formula	case	theory	result
the reactant complex of the gas-phase insertion IrCl3 + SiH2 → Ir(SiH2Cl)Cl2	triplet	ωB97X-D3(BJ)	Ir-Cl distance (bond that the reaction breaks) 2.26 Å; Ir-Cl Mayer bond order (bond that the reaction breaks) 0.90; Ir-Si distance (bond that the reaction forms) 2.15 Å; Ir-Si Mayer bond order (bond that the reaction forms) 1.53; Si-Cl distance (bond that the reaction forms) 3.15 Å; Si-Cl Mayer bond order (bond that the reaction forms) 0.12
gaseous IrCl(OH)⁻	triplet, anion of: chloro(hydroxo)iridium	ωB97X-D3(BJ)	Ir-Cl distance 2.274 Å; Ir-O distance 1.944 Å; Cl-Ir-O angle 178 degrees
gaseous IrCl4⁺	singlet, cation of: iridium tetrachloride	ωB97X-D3(BJ)	Ir-Cl distance (center to ligand) 2.145 Å; smallest Cl-Ir-Cl angle 109 degrees; largest Cl-Ir-Cl angle 110 degrees